1. Ru<sub>2</sub>Rh<sub>3</sub>Pt<sub>4</sub>(100) [C2/m, monoclinic], 5.5 Å film: HSE calculated band gap 0.00 eV